Simulation summary

At the HISS level, a film with its surfaces parallel to the (112̄0) planes of In₂Ga₂P₃As (film thickness ~10 Å, plane indexed on the ordered lattice, N replacing the outermost As atoms) shows a CBM depth below vacuum of 3.54 eV. According to TM, the (010) surface plane of InAlSe₂ (P1̄) (slab thickness = 10.1 Å) has a CBM depth below vacuum of 3.91 eV. According to DFT (PBEsol), the (100) surface plane of MgTl₂SiSe₄ (I4̄2m) (slab thickness = 7.9 Å) has a CBM depth below vacuum of 4.85 eV. According to TASK, a sheet of BaBi2O4 (R-3m) (3 layers) has a CBM depth below vacuum of 0.78 eV.